According to HSE, hexagonal InPt<sub>2</sub> (space group P6<sub>3</sub>/mmc, No. 194) (+2% biaxial strain in the (0001) plane, other dimensions held) has a calculated energy gap of 0.0 eV.